Calculated properties

Formula & Symmetry & Functional & ΔE$_f$ [eV/atom] \\
\hline
LaCdAsI2 & R3m & r²SCAN+rVV10 & -1.09 \\
OsGe2 & C2/m & r²SCAN & -0.06 \\
Cu$_3$Ga$_2$La & Cmmm, #65 & r²SCAN & -0.40 \\
Ba$_2$Br$_6$Zn & Fm$\bar{3}$m, #225 & r²SCAN & -1.94 \\